Simulation summary

With rev-vdW-DF2, we obtain for monoclinic C1 O1 Zr4 [No. 10] a mean density of states in a window of roughly ±0.4 eV centred on EF of 0.815 states/eV per atom.

With revTPSS, we obtain for a neutral Ac vacancy in NaAcFeH6 [P3m1] (54-atom cell, from the pure elements) (remark: doubtful: it includes the strain energy of another functional's geometry) a defect formation energy of 5.56 eV.